Computed values

compound & symmetry & system & experiment & functional & remark & result \\
\hline
MgHg₂Cl₆ & C2/m & - & - & HSE06+D3(BJ) & - & lowest optical-branch frequency at the BZ center (negative for an imaginary mode) 20.94 1/cm \\
Nb₃SeTe₈ & C2/m & - & - & r2SCAN+D3(BJ) & - & theoretical density 6.867 g cm⁻³; avg. NN distance rNN 2.766 Å; cell parameter a 12.98 Å; cell parameter along the b axis 7.853 Å; unit-cell edge length c 6.543 Å; conventional-cell β 91.44 ° \\
Ba₂CdO₃ & C2/c & - & - & DFT-r2SCAN & - & average volume per atom 19.2 Å3/atom \\
YScInGaN4 & Pm & - & - & PET-MAD-S 1.6 (machine-learned potential) & - & average volume per atom 14.9 Å3/atom \\
Ga2Al2AsSb3 & R3m & - & - & DFT-r2SCAN & - & cell parameter a 4.278 Å; unit-cell edge length c 41.86 Å; theoretical density 4.757 g cm⁻³; avg. NN distance rNN 2.586 Å \\
HfCo₂In & Fm3̄m & - & - & DFT-HSE06 & - & theoretical band-gap energy 0.00 eV \\
Hg₃Al₃S₃IBr₂ & P31m & - & - & PET-OMat-S+D3(BJ) (machine-learned potential) & doubtful: the cell and its end members may not have kept one structure & mixing enthalpy with respect to P3m1 HgAlSBr and P3m1 HgAlSI -4.551 meV atom⁻¹ \\
TaTiCo₄Al₄ & Cmmm & - & - & DFT-r2SCAN & - & average volume per atom 13.4 Å3/atom \\
CaAg₂Se₂ & P3̄m1 & - & - & DFT-r2SCAN & - & θD^el 236.7 K \\
CsCdTlCl₆ & P312 & +1.5% biaxial strain parallel to (0001) & - & DFT-r2SCAN & - & lowest optical-branch frequency at the BZ center (negative for an imaginary mode) 42.21 1/cm; average high-frequency dielectric constant 2.761; n_avg (long-wavelength limit, mean over directions) 1.662 \\
TlAt & Fm3̄m & - & - & DD-r2SCANH & - & theoretical direct band gap 2.672 eV \\
CoSi & Pnma & -2.4% biaxial strain in the (001) plane & - & MACE-MPA-0 (machine-learned potential) & - & lowest optical-branch frequency at the BZ center (negative for an imaginary mode) 149.0 1/cm \\
ScIrCu & Cmcm & - & - & DFT-PBEsol & - & θD^el 304.9 K \\
Al₂NP & Pmc2₁ & - & - & B3LYP & - & theoretical direct band gap 2.169 eV \\
WSnS2Se2 & P-6m2 & - & - & r2SCAN+D3(BJ) & - & average volume per atom 21.6 Å3/atom \\
Rb₂MnI₄ & I4/mmm & -2.25% biaxial strain parallel to (001) & - & DFT (LDA) & - & maximum local spin moment 4.615 μB \\
Ba2Au2Sn & C2/m & - & - & rev-vdW-DF2 & - & theoretical band-gap energy 0.00 eV \\
ordered ScTe₀.₅Se₀.₅ & P6̄m2 & under uniaxial strain of +1.5% in the [0001] direction & - & DFT-r2SCAN & - & electron-phonon resistivity at 300 K 52.4 μΩ·cm \\
MgAg₂TiS₄ & I4̄2m & - & - & SevenNet-l3i5 (machine-learned potential) & - & GH 12.51 GPa; E_Hill 34.83 GPa; C11 62.68 GPa; C12 47.36 GPa; C13 49.18 GPa; C33 69.17 GPa \\
Hf₂ZrN & Immm & cell parameters taken from Hf₂TiN & - & DFT-r2SCAN & - & avg. NN distance rNN 2.145 Å; Zr-site bond length averaged over the 2 nearest neighbours 2.044 Å \\
wurtzite-stannite Cu₂CdSiS₄ & - & under uniaxial strain of -0.75% in the [010] direction & unstrained Cu2CdSiS4 (orthorhombic, Pmn21): band gap = 2.45 eV & evGW@r2SCAN & doubtful: the differences between the cells may be largely numerical noise or rounding & theoretical direct band gap 2.078 eV \\
Sr₃GeO & Pm3̄m & cell parameters taken from Ca₃GeO & - & DFT-HSE06 & - & theoretical band-gap energy 0.00 eV \\
In₂NiCu & P4/mmm & cell parameters taken from Mg₂NiCu & - & DFT-HSE06 & - & DOS within ~0.2 eV of EF 0.170 states/eV per atom; mean magnitude of the group velocity on the Fermi surface 12.82 10⁵ m/s \\
Cs2Au2HfSe3S & P1 & - & - & PET-OMAD-S (machine-learned potential) & - & formation energy -0.95 eV per atom \\
AlNbO₄ & F4̄3m & - & - & vdW-DF3-opt1 & - & Voigt-Reuss-Hill Poisson ratio ν_VRH 0.402; speed of sound (longitudinal, polycrystalline) 7.579 km/s; S-wave velocity of the polycrystalline material 3.065 km/s; θD^el 359.1 K \\
Na₂YBiTe₃Se & Pm & +1% biaxial strain parallel to (010) & - & TASK & - & theoretical band-gap energy 2.55 eV \\
Hf₂NiGa & P4/mmm & - & - & PBEsol+DMFT & - & largest long-lived d-shell local moment in the paramagnetic state 0.118 μB; highest instantaneous on-site magnetic moment of the d electrons 1.044 μB; ratio of the quasiparticle effective mass to the band mass 1.117 \\
Ba₄BiSbO₈ & Cmmm & - & - & DFT-r2SCAN & without LO-TO splitting & top zone-centre optical mode 694 1/cm \\
chalcopyrite ZnSnP2 & I-42d & +1.6% biaxial strain in the (100) plane & unstrained ZnSnP2 (I-42d): band gap = 1.62 eV & DFT-PBEsol & - & theoretical band-gap energy 0.61 eV \\
SrLaAgIn & F4̄3m & - & - & DFT-PBEsol & - & formation energy -0.34 eV per atom \\
Zn₂Sc₂Zr & I4/mmm & - & - & DFT-r2SCAN & - & ab-plane electron-phonon resistivity at 300 K 39.98 μΩ·cm; c-axis electron-phonon resistivity at 300 K 78.07 μΩ·cm; mean free path le of conduction electrons at 300 K 4.106 nm \\
ordered In₀.₂Al₀.₈P₀.₆Sb₀.₄ & R3m & - & - & DFT-HSE06 & - & theoretical direct band gap 1.208 eV; hole effective mass (harmonic mean over directions) 0.252 m₀ \\